DFT results

Task: estimate the HSE06 result for the complex formed by a N dopant on an O site and a N dopant on an O site in cubic yttrium(III) oxide in Ia-3 (charge -1, spin 1/2, about C2 symmetry, nucleus: O with 4 Y at 2.25 to 2.32 Å, 2.99 Å from the atom with the most spin, mean of 2 alike) (remark: this charge is never the stable one).
Answer: oxygen-17 hyperfine interaction tensor eigenvalue closest to zero -0.09 MHz, intermediate-magnitude principal value of the ¹⁷O hyperfine tensor -0.14 MHz, ¹⁷O principal hyperfine coupling constant (largest in magnitude) -3.72 MHz and core contribution to the ¹⁷O Fermi contact term 0.83 MHz

Q: What does HSE06 give for a Fe dopant on a La site in hexagonal lanthanum(III) oxide in P-3m1 (charge 0, spin 5/2, about C3v symmetry, nucleus: O with 1 Fe at 1.90 Å and 3 La at 2.51 to 2.59 Å, 1.9 Å from the atom with the most spin, mean of 3 alike)?
A: The oxygen-17 hyperfine interaction tensor eigenvalue closest to zero is -8.38 MHz, the intermediate-magnitude principal value of the ¹⁷O hyperfine tensor is -8.39 MHz, the ¹⁷O principal hyperfine coupling constant (largest in magnitude) is -12.1 MHz and the core contribution to the ¹⁷O Fermi contact term is 5.12 MHz.

Task: estimate the HSE06 result for the complex formed by a Ga self-interstitial and a Mg dopant on a Ga site in monoclinic gallia (charge +1, spin 1/2, on the Ga site with 6 O at a mean 2.00 Å, about C1 symmetry, nucleus: O with 4 Ga at 1.90 to 2.11 Å, 1.91 Å from the atom with the most spin) (remark: this charge is never the stable one).
Answer: oxygen-17 hyperfine interaction tensor eigenvalue closest to zero -68.6 MHz, intermediate-magnitude principal value of the ¹⁷O hyperfine tensor -68.8 MHz, ¹⁷O principal hyperfine coupling constant (largest in magnitude) -97.9 MHz and core contribution to the ¹⁷O Fermi contact term 6.79 MHz

Task: estimate the HSE06 result for the complex formed by a Cu interstitial defect and a N dopant on an O site in monoclinic hafnium dioxide (charge -1, spin 1/2, on the O site with 4 Hf at a mean 2.20 Å, about C1 symmetry, nucleus: O with 4 Hf at 2.11 to 2.29 Å, 2.87 Å from the atom with the most spin) (remark: this charge is never the stable one).
Answer: oxygen-17 hyperfine interaction tensor eigenvalue closest to zero -8.45 MHz, intermediate-magnitude principal value of the ¹⁷O hyperfine tensor -8.62 MHz, ¹⁷O principal hyperfine coupling constant (largest in magnitude) -32.0 MHz and core contribution to the ¹⁷O Fermi contact term 5.78 MHz

Q: What does HSE06 give for a Rh dopant on an Al site in alpha-aluminium oxide (charge -1, spin 1/2, about C1 symmetry, nucleus: O with 3 Al at 1.82 to 1.98 Å and 1 Rh at 2.07 Å, 2.07 Å from the atom with the most spin)?
A: The oxygen-17 hyperfine interaction tensor eigenvalue closest to zero is -10.8 MHz, the intermediate-magnitude principal value of the ¹⁷O hyperfine tensor is -11.0 MHz, the ¹⁷O principal hyperfine coupling constant (largest in magnitude) is -18.7 MHz and the core contribution to the ¹⁷O Fermi contact term is 1.21 MHz.

Q: What does HSE06 give for a Mn dopant on a Ti site in anatase (titania) (charge -2, spin 5/2, about D2d symmetry, nucleus: O with 2 Ti at 1.83 to 1.91 Å and 1 Mn at 2.05 Å, 2.05 Å from the atom with the most spin, mean of 4 alike)?
A: The oxygen-17 hyperfine interaction tensor eigenvalue closest to zero is -8.10 MHz, the intermediate-magnitude principal value of the ¹⁷O hyperfine tensor is -8.21 MHz, the ¹⁷O principal hyperfine coupling constant (largest in magnitude) is -10.3 MHz and the core contribution to the ¹⁷O Fermi contact term is 0.06 MHz.

Q: What does HSE06 give for Nb on Zr's site next to interstitial O in monoclinic ZrO2 in P21/c (charge -2, spin 1/2, about C1 symmetry, nucleus: O with 2 Zr at 2.05 to 2.08 Å and 1 Nb at 2.14 Å, 2.14 Å from the atom with the most spin)?
A: The oxygen-17 hyperfine interaction tensor eigenvalue closest to zero is 1.91 MHz, the intermediate-magnitude principal value of the ¹⁷O hyperfine tensor is 4.39 MHz, the ¹⁷O principal hyperfine coupling constant (largest in magnitude) is -4.41 MHz and the core contribution to the ¹⁷O Fermi contact term is -0.03 MHz.